| compound | space group | method | electronic DOS at the Fermi energy [per eV per atom] |
|---|---|---|---|
| Hg2Ba | #191 | r2SCAN | 0.83 |